Computed values

clean Si(100)-p(2×2) buckled-dimer surface after addition of 13.5 Br atoms per nm², recoil ejection of SiBr3 from the surface, SiBr₃ with 1 Si-Si bond to the surface given a translational kick straight out along the normal, its Si starting 2.04 Å under the highest atom, in a 1.18 nm² cell at 0 K
functional: r2SCAN molecular dynamics
remark: this method missed its lab check on differences between elements' cohesive energies; the threshold for a recoil of one of its atoms alone could be quite different
threshold energy for recoil ejection of Si in the form of Si₂Br₅: 2.49 eV